Computed values

a free-standing (100) film of 8 cation layers cut from tetragonal (P42/nmc) Hf0.5Zr0.5O2, indexed on a 3.6 × 3.6 × 5.2 Å cell, Hf and Zr in alternate planes, at +1.5% biaxial strain, bare | one-shot HSE06 on r2SCAN+rVV10 orbitals and geometries (remark: not checked against measurements; the film left that phase as it relaxed, and what it became depends on the search; the k-mesh can miss a band edge) | VBM depth below the mean vacuum level of the two faces: 6.83 eV | Eea averaged over the two sides: 1.50 eV | calculated E_gap (counting any surface states): 5.34 eV
antipolar o-HfO₂ (010) film (Pbca, freestanding, 6 cation layers thick), indexed with a = 10.0 Å, b = 5.2 Å, c = 5.0 Å, clean slab biaxially strained by -1.5% | r2SCAN+rVV10 (remark: the same calculation in HSE06 missed its lab check; the k-mesh can miss a band edge) | IP (bulk VBM, average of both sides): 8.53 eV
slab model of the monoclinic ZrO₂ (111) surface (P21/c, free-standing, 5 cation layers), each surface carrying 3 added HCl per 49 Å² | r2SCAN+rVV10 (remark: the same calculation in HSE06 missed its lab check; sensitive to the arrangement of H; the k-mesh can miss a band edge) | IP (bulk VBM, average of both sides): 8.34 eV
free-standing rs-ZnO(100) (bulk space group Fm-3m, thickness of 5 cation layers), before adsorption | one-shot HSE06 on r2SCAN+rVV10 orbitals and geometries (remark: not checked against measurements; the k-mesh can miss a band edge) | VBM depth below the mean vacuum level of the two faces: 6.19 eV | Eea averaged over the two sides: 3.66 eV | calculated E_gap (counting any surface states): 2.53 eV